Computed values

r2SCAN+rVV10 run on a-Al2O3 with an OH site density of 7.2 sites/nm², reaction O-H* + Ru(tmm)(CO)3 → O-Ru(CO)3(tmm·H)* (Ru(tmm)(CO)3 = tricarbonyl(trimethylenemethane)ruthenium) at a full inhibitor layer of aniline (bound by aniline + OH* → C6H6N* + H2O; 4.5 per nm²), less one molecule per cell,, 1.11 nm² surface unit cell (remark: not checked against measurements; a surface atom is drawn up, over an unknown barrier; from a constrained structure, not a true saddle; one patch of a glass that a learned potential made; the slab has a lower form) finished: transition-state energy (relative to the separated reactants) = 3.26 eV, activation barrier (from the adsorbed state) = 3.78 eV, shift of the transition-state energy by the inhibitor (inhibited less uninhibited surface, each at its best site) = 2.79 eV
HSE06-D3(BJ)//r2SCAN+rVV10 run on a-SiO2 with an OH site density of 4.1 sites/nm², reaction O-H* + Hf(OtBu)4 → O-Hf(OtBu)3* + tBuOH (Hf(OtBu)4 = tetrakis(tert-butoxo)hafnium) at a full inhibitor layer of bis(dimethylamino)dimethylsilane (bound by SiMe2(NMe2)2 + H* → SiC4H12N* + C2H7N; 2.1 per nm²), less one molecule per cell,, 1.45 nm² surface unit cell (remark: not checked against measurements; one patch of a glass that a learned potential made; the reference layer relaxed to a lower form; the slab has a lower form) finished: transition-state energy (relative to the separated reactants) = -0.48 eV, reaction energy (from the separated reactants to the adsorbed products) = -0.87 eV, reaction energy (from the separated reactants to the separated products) = -0.73 eV